Calculated properties

Within HSE06, an O vacancy near the interface of amorphous HfO2 on amorphous Al2O3 (1.7 Å into the amorphous HfO2 from interface 2, at a site bonded to 1 Al + 2 Hf, Fermi level at the VBM of amorphous HfO2, against O2 molecules) (remark: one site in one model; not checked against measurements) is found to have a defect formation energy in charge state 0 of 6.56 eV.
Ru(C2H4)F4 adsorbate on RuAl(100), Al-terminated was studied in optB88-vdW//rev-vdW-DF2 (remark: the same calculation in rev-vdW-DF2 missed its lab check), where its ΔE_form (ref. Ru(s), CH4(g), HF(g), H2(g)) equals -3.80 eV.
MoI2(ads) on Mo(321) was studied in rev-vdW-DF2 (remark: this method missed its lab check; some starts fell apart, so it may be short-lived), where its formation energy with Mo(s), HI(g) and H2(g) as reference states equals -4.95 eV.
an H2O impurity (one molecule, intact or as two OH) in amorphous 1:3:6 In-Ga-Zn oxide (at a site beside a void where it rests at charge 0 as two hydroxyls, with O bonded to Zn at 2.01 Å, Zn at 2.22 Å, In at 2.28 Å, and O bonded to Ga at 2.06 Å, In at 2.17 Å, In at 2.20 Å, Fermi level at the conduction band minimum, against water vapour) was studied in HSE06 (relaxed in HSE06) (remark: a learned potential made the glass; not checked against measurements, and a related check on crystals missed; without dispersion; one site in one model), where its formation energy in charge state 0 equals -0.73 eV.
a surface vacancy in fcc Ir(210) (larger supercell (180 sites), unreconstructed surface) was studied in RPBE (remark: not checked against measurements; this ideal face wouldn't be stable in equilibrium), where its bulk-referenced formation energy equals -0.22 eV.
Within HSE06, substitutional F at the O site in a-InGaZnO with In:Ga:Zn = 2:1:1 (site-averaged, EF at the CBM, relative to ½F2 and ½O2) (remark: a learned potential made the glass; not checked against measurements; the sites that gave a value needn't be typical; some sites trap no further electrons; some of its traps are shallow in r2SCAN, and may ionise in a larger cell) is found to have a formation energy in charge state -1 of 0.75 eV.
Within rev-vdW-DF2, SiIN(CH3)2 adsorbed on Si-terminated ZrSi2(021) (axes c < a < b) (remark: this method missed its lab check) is found to have a ΔEf (references: CH4(g), NH3(g), SiH4(g), HI(g), H2(g)) of -0.56 eV.
CHOH/Ru(0001) with 1.9 EtCp nm⁻² preadsorbed (slab area 1.59 × 10⁻¹⁴ cm² per cell) was studied in r²SCAN+rVV10//rev-vdW-DF2 (remark: the same calculation in rev-vdW-DF2 missed its lab check on clean surfaces; an adsorbed state may be short-lived), where its ΔEf (vs. CH4(g), H2O(g), H2(g)) equals 1.29 eV.